We ran ωB97X-D3(BJ) on the transition state of the gas-phase reaction Al(CH3CH(CH3)O)(CH3)2 + Si(OH)3(Si(OH)3) → Al(CH3CH(CH3)O)(Si(OH)3)(CH3) + Si(OH)3(CH3) (singlet path, step 1 of 2; second reactant: a molecular model of an oxygen vacancy, which is an Si-Si bond; surface modeled: silica) (remark: another of the model's groups binds in the highest saddle, which may lie too low) and found that its Al–C separation for the bond that undergoes scission in the reaction is 2.23 Å, its Mayer bond order of the Al–C bond broken in the reaction is 0.56, its internuclear distance R(Si-Si) of the bond that undergoes scission is 2.29 Å, its Mayer index for the Si–Si bond that undergoes scission is 0.91, its distance between the Al and Si atoms that become bonded in the reaction is 3.04 Å and its MBO(Al–Si) for the bond formed during the reaction is 0.03.
When an intermediate of the gas-phase ligand exchange Ru(EtCp)(dmpd) + AlCl3 → Ru(dmpd)Cl + Al(EtCp)Cl2 (singlet, with both the old and the new bonds; dmpd: 2,4-dimethylpentadienyl) is calculated with ωB97X-D3(BJ), the distance between the Al and C atoms that become bonded in the reaction is 1.98 Å and the MBO(Al–C) for the bond formed during the reaction is 1.00.
When the activated complex in the gas-phase protolytic reaction between Al(C2H5)(OH)2 and H2O that yields Al(OH)3 and C2H6 (via the spin-singlet route) is calculated with ωB97X-D3(BJ), the bond-breaking Al···C distance is 2.10 Å, the MBO(Al–C) for the breaking bond is 0.68, the bond-breaking H···O distance is 1.18 Å, the MBO(H–O) for the breaking bond is 0.53, the distance between the Al and O atoms of the bond being made is 1.87 Å and the BO_Mayer(Al–O) of the forming bond is 0.66.
We ran ωB97X-D3(BJ) on an intermediate of the gas-phase ligand exchange Rh(CH2CHCH2)3 + Al(N(CH3)2)3 → Rh(CH2CHCH2)2(N(CH3)2) + Al(CH2CHCH2)(N(CH3)2)2 (spin singlet, original and newly formed bonds coexisting) and found that its distance between the Al and C atoms that become bonded in the reaction is 2.03 Å and its MBO(Al–C) for the bond formed during the reaction is 1.01.